Computed values

[BLYP] HfPdAu2 [Pmmn] (remark: doubtful: it includes the strain energy of another functional's geometry): heat of formation = -0.56 eV atom⁻¹
[PET-OMat-S (machine-learned potential)] Zr4TiC5 [I4/mmm], (110) surface, 4.6 Å film: surface energy σ = 1.54 J m-2
[PBEsol+DMFT] TiGe2, (0001) film, about 11 Å thick: calculated energy gap = 0.00 eV
[PET-OMat-S (machine-learned potential)] BaRh₂GeP [I4mm, #107]: lowest zone-center optical phonon frequency (negative if imaginary) = 73.49 1/cm